Computed values

1. BaGa5, (10-10) film, thickness ~8 Å, Pt replacing the outermost Ga atoms: HSE06 work function 3.29 eV
2. Hf4FeSi (space group P4/mcc), (110) surface, 9.0 Å film: r2SCAN work function 3.24 eV
3. PuOs2Si2(100) surface (space group No. 139), film thickness 6.1 Å: LDA work function 4.59 eV
4. omega-phase titanium(10-11) surface, film thickness 20.5 Å: LDA work function 3.90 eV [experimental value: Ti (P63/mmc): work function 4.3 eV]